First-principles data

* Ba2InAsS5 (Cmc21, orthorhombic): r²SCAN+rVV10 hole mass (along a) 0.52 m_e, hole mass (along c) 0.89 m_e, hole mass (along b) 35 m_e
* C26H24Cd2N6O14 (P-1, triclinic): r²SCAN+rVV10 hole mass (along a) 10 m_e
* Li3Sr2C6O6N6F (P63/m, hexagonal): r2SCAN hole mass (in the ab plane) 7.3 m_e, hole mass (along c) 2.5 m_e
* RbPbNbS4 (P21/m, monoclinic): r²SCAN+rVV10 hole mass (at 3° from the normal to the bc plane) 0.95 m_e, hole mass (along b) 1.0 m_e, hole mass (at 3° from c) 2.3 m_e
* C5H4O2S3 (P21/c, monoclinic): r²SCAN+rVV10 hole mass (along b) 4.1 m_e, hole mass (at 12° from c) 9.9 m_e, hole mass (at 12° from the normal to the bc plane) 22 m_e
* LaH2I (P-3m1): r²SCAN+rVV10 hole mass (in the ab plane) 0.89 m_e
* Li3ZrCl7 (Cm, monoclinic): r²SCAN+rVV10 hole mass (along a) 1.7 m_e, hole mass (along b) 6.7 m_e
* PtGe3P2 (P1, triclinic): r2SCAN hole mass (at 23° from [101]) 0.14 m_e, hole mass (at 16° from [11−1]) 0.60 m_e, hole mass (at 21° from [1−1−1]) 0.80 m_e
* SrPt4P6 (C2/c, monoclinic): r2SCAN hole mass (at 16° from a) 0.36 m_e, hole mass (along b) 0.47 m_e, hole mass (at 16° from the normal to the ab plane) 0.88 m_e
* ferric orthophosphate (FePO4) (P63mc, hexagonal): r²SCAN+U hole mass (in the ab plane) 5.0 m_e, hole mass (along c) 6.8 m_e
* LiMg(NH3)2(BH4)3 (P63/m, hexagonal): r2SCAN hole mass (in the ab plane) 4.5 m_e, hole mass (along c) 5.1 m_e
* KRaTaS4 (P21/m, monoclinic): r²SCAN+rVV10 hole mass (along b) 0.74 m_e, hole mass (at 7° from [10−1]) 2.3 m_e, hole mass (at 6° from [101]) 13 m_e